PBEsol predicts that a neutral gallium antisite on the antimony site (Ga_Sb) (site 1 of 6) in AlGa₂Sb₃ (#156) (36-atom cell) (remark: doubtful: the moment doesn't fit the electron count, so bands are partly filled on this k-mesh) has a cell spin magnetic moment of 0.588 Bohr magnetons and a maximum site-projected spin moment of 0.035 Bohr magnetons.
optB88-vdW predicts that a two-dimensional crystal of ScSnSbTe₄ has a formation energy from the elements of -0.58 eV atom⁻¹.